Crystal & Space group & Case & expt. & Method & Result \\
\hline
Ni2GeS4 & Fd-3m & (001) in-plane biaxial strain of -3% & - & r2SCAN meta-GGA & theoretical density 4.541 g/cc; mean nearest-neighbour distance 2.294 angstrom; shortest S nearest-neighbour distance 2.288 angstrom; longest center-to-vertex distance in the S coordination polyhedron 2.413 angstrom; relative change in the (001) interplanar spacing 6.039 % \\
Hf3TaSiGe & Aem2 & - & - & r2SCAN meta-GGA & theoretical density 12.50 g/cc; mean nearest-neighbour distance 2.697 angstrom; a-axis lattice constant 9.045 angstrom; unit cell dimension b 5.213 angstrom; unit cell dimension c 9.210 angstrom \\
C10H16N2O3Se4 & C2/c & - & - & r2SCAN+D3(BJ) & theoretical density 2.258 g/cc; mean nearest-neighbour distance 1.217 angstrom; a-axis lattice constant 25.99 angstrom; unit cell dimension b 4.094 angstrom; unit cell dimension c 15.11 angstrom; conventional unit cell angle β 104.9 degrees \\
FeZrF6 & P4/mmm & ordered, space group P4/mmm, 33% unlike pairs & - & r2SCAN meta-GGA & theoretical density 3.204 g/cc; mean nearest-neighbour distance 2.012 angstrom \\
ZrGeO4 & C2/m & - & - & r2SCAN meta-GGA & theoretical density 4.840 g/cc; mean nearest-neighbour distance 1.841 angstrom; a-axis lattice constant 12.19 angstrom; unit cell dimension b 3.857 angstrom; unit cell dimension c 7.165 angstrom; conventional unit cell angle β 111.8 degrees \\
Cr5Ge & Cmmm & - & - & r2SCAN meta-GGA & theoretical density 7.939 g/cc; mean nearest-neighbour distance 2.420 angstrom; a-axis lattice constant 3.997 angstrom; unit cell dimension b 8.634 angstrom; unit cell dimension c 4.032 angstrom; Ge-site bond length averaged over the 14 nearest neighbours 2.646 angstrom \\
cubic Laves phase Au2Pb & - & (001) in-plane biaxial strain of -1% & - & r2SCAN meta-GGA & theoretical density 15.46 g/cc; mean nearest-neighbour distance 2.980 angstrom; shortest Pb nearest-neighbour distance 3.309 angstrom; longest center-to-vertex distance in the Pb coordination polyhedron 3.475 angstrom; relative change in the (001) interplanar spacing 1.253 % \\
RuCo3Rh & R3m & - & - & DFT (PBEsol) & theoretical density 10.71 g/cc; mean nearest-neighbour distance 2.483 angstrom; a-axis lattice constant 2.582 angstrom; unit cell dimension c 30.70 angstrom; Rh-site bond length averaged over the 12 nearest neighbours 2.603 angstrom \\
FeRh2Te4 & P-1 & - & - & DFT (PBEsol) & theoretical density 8.903 g/cc; mean nearest-neighbour distance 2.606 angstrom; a-axis lattice constant 3.940 angstrom; unit cell dimension b 6.554 angstrom; unit cell dimension c 6.738 angstrom; average distance from the Te site to its first coordination shell 2.644 angstrom \\
Tl2YBiS4 & P-1 & - & - & DFT (PBEsol) & theoretical density 6.914 g/cc; mean nearest-neighbour distance 2.814 angstrom; a-axis lattice constant 8.064 angstrom; unit cell dimension b 8.077 angstrom; unit cell dimension c 8.332 angstrom \\
HgInPTe & R3m & - & - & r2SCAN meta-GGA & theoretical density 6.532 g/cc; mean nearest-neighbour distance 2.604 angstrom; a-axis lattice constant 4.347 angstrom; unit cell dimension c 22.09 angstrom; Te-site bond length averaged over the 4 nearest neighbours 2.836 angstrom \\
V3WGe8 & Immm & - & - & r2SCAN meta-GGA & theoretical density 8.686 g/cc; mean nearest-neighbour distance 2.641 angstrom; a-axis lattice constant 4.635 angstrom; unit cell dimension b 8.171 angstrom; unit cell dimension c 9.264 angstrom; W-site bond length averaged over the 10 nearest neighbours 2.704 angstrom \\
Zr2Co2Ag & Immm & - & - & r2SCAN meta-GGA & theoretical density 8.295 g/cc; mean nearest-neighbour distance 2.442 angstrom; a-axis lattice constant 4.186 angstrom; unit cell dimension b 5.300 angstrom; unit cell dimension c 7.366 angstrom; Ag-site bond length averaged over the 4 nearest neighbours 2.614 angstrom \\
Pt4Au3 & R3 & - & - & r2SCAN meta-GGA & theoretical density 20.03 g/cc; mean nearest-neighbour distance 2.768 angstrom; a-axis lattice constant 7.519 angstrom; unit cell dimension c 6.965 angstrom; Au-site bond length averaged over the 12 nearest neighbours 2.852 angstrom \\
AgZn2ScSe4 & Pm & - & - & DFT (PBEsol) & theoretical density 5.084 g/cc; mean nearest-neighbour distance 2.465 angstrom; a-axis lattice constant 6.564 angstrom; unit cell dimension b 4.061 angstrom; unit cell dimension c 7.346 angstrom; conventional unit cell angle β 90.13 degrees \\
Hf2TaV3C4 & P-3m1 & - & - & r2SCAN meta-GGA & theoretical density 9.722 g/cc; mean nearest-neighbour distance 2.121 angstrom; a-axis lattice constant 3.124 angstrom; unit cell dimension c 14.93 angstrom; Hf-site bond length averaged over the 3 nearest neighbours 2.171 angstrom \\
Hf3ZrO8 & Cm & - & - & HSE06 hybrid DFT & theoretical density 10.66 g/cc; mean nearest-neighbour distance 2.125 angstrom; a-axis lattice constant 11.03 angstrom; unit cell dimension b 6.614 angstrom; unit cell dimension c 8.480 angstrom; conventional unit cell angle β 130.5 degrees \\
NiCo2Pd & P3m1 & - & - & DFT (PBEsol) & theoretical density 10.11 g/cc; mean nearest-neighbour distance 2.446 angstrom; a-axis lattice constant 2.560 angstrom; unit cell dimension c 8.187 angstrom; Ni-site bond length averaged over the 12 nearest neighbours 2.547 angstrom \\
TiCu5 & F-43m & under uniaxial strain of +1% in the [110] direction & - & r2SCAN meta-GGA & theoretical density 8.066 g/cc; mean nearest-neighbour distance 2.494 angstrom; shortest Ti nearest-neighbour distance 2.768 angstrom; longest center-to-vertex distance in the Ti coordination polyhedron 2.916 angstrom; avg. transverse strain ε_T -0.292 % \\
HfMo5 & Cmmm & - & - & r2SCAN meta-GGA & theoretical density 11.15 g/cc; mean nearest-neighbour distance 2.736 angstrom; a-axis lattice constant 4.502 angstrom; unit cell dimension b 9.648 angstrom; unit cell dimension c 4.513 angstrom; Hf-site bond length averaged over the 8 nearest neighbours 2.798 angstrom \\
IrTeBr & R3m & - & - & rVV10 & theoretical density 8.322 g/cc; mean nearest-neighbour distance 2.659 angstrom; a-axis lattice constant 3.865 angstrom; unit cell dimension c 18.49 angstrom; Ir-site bond length averaged over the 6 nearest neighbours 2.679 angstrom \\
Ag2CuNTe4 & P-421m & - & - & r2SCAN meta-GGA & theoretical density 6.524 g/cc; mean nearest-neighbour distance 2.409 angstrom; a-axis lattice constant 6.226 angstrom; unit cell dimension c 10.55 angstrom \\
NbSe & P-6m2 & - & - & r2SCAN meta-GGA & theoretical density 8.000 g/cc; mean nearest-neighbour distance 2.640 angstrom; a-axis lattice constant 3.442 angstrom; unit cell dimension c 3.478 angstrom; Se-site bond length averaged over the 6 nearest neighbours 2.640 angstrom \\
Cd2SnGeP2Bi2 & C2 & - & - & r2SCAN meta-GGA & theoretical density 6.305 g/cc; mean nearest-neighbour distance 2.554 angstrom; a-axis lattice constant 8.666 angstrom; unit cell dimension b 12.40 angstrom; unit cell dimension c 6.015 angstrom; conventional unit cell angle β 133.1 degrees \\
Sc2CuGeO5 & P3m1 & - & - & r2SCAN+rVV10 & theoretical density 4.762 g/cc; mean nearest-neighbour distance 2.101 angstrom; a-axis lattice constant 3.207 angstrom; unit cell dimension c 11.98 angstrom; Cu-site bond length averaged over the 6 nearest neighbours 2.208 angstrom \\
Ba2Ag2ZnO2Te2 & I4/mmm & - & - & HSE06 hybrid DFT & theoretical density 6.993 g/cc; mean nearest-neighbour distance 2.615 angstrom; a-axis lattice constant 4.335 angstrom; unit cell dimension c 21.31 angstrom; Te-site bond length averaged over the 4 nearest neighbours 2.877 angstrom \\
Ca2OPo & P4/nmm & - & - & r2SCAN meta-GGA & theoretical density 5.280 g/cc; mean nearest-neighbour distance 2.528 angstrom; a-axis lattice constant 4.571 angstrom; unit cell dimension c 9.185 angstrom; average distance from the Ca site to its first coordination shell 2.359 angstrom \\
AgGaS2 & P-4m2 & - & AgGaS2 (chalcopyrite, I-42d): density 4.72 g/cm³ (X-ray) & r2SCAN meta-GGA & theoretical density 4.687 g/cc; mean nearest-neighbour distance 2.360 angstrom; a-axis lattice constant 3.736 angstrom; unit cell dimension c 6.137 angstrom; S-site bond length averaged over the 4 nearest neighbours 2.422 angstrom \\
Pb2Nd2ZnW2O12 & R-3 & - & - & DFT (PBEsol) & theoretical density 9.127 g/cc; mean nearest-neighbour distance 2.041 angstrom; a-axis lattice constant 5.620 angstrom; unit cell dimension c 26.50 angstrom; Nd-site bond length averaged over the 9 nearest neighbours 2.524 angstrom \\
LuAu3As2 & C2/m & - & - & DFT (PBEsol) & theoretical density 12.90 g/cc; mean nearest-neighbour distance 2.593 angstrom; a-axis lattice constant 15.65 angstrom; unit cell dimension b 4.245 angstrom; unit cell dimension c 7.446 angstrom; conventional unit cell angle β 107.6 degrees \\
Mg2CdSnSe4 & Pmmm & - & - & r2SCAN meta-GGA & theoretical density 5.349 g/cc; mean nearest-neighbour distance 2.810 angstrom \\
CdMg4S2Se3 & Imm2 & - & - & r2SCAN meta-GGA & theoretical density 3.352 g/cc; mean nearest-neighbour distance 2.517 angstrom; a-axis lattice constant 4.155 angstrom; unit cell dimension b 4.163 angstrom; unit cell dimension c 29.25 angstrom; Mg-site bond length averaged over the 4 nearest neighbours 2.530 angstrom \\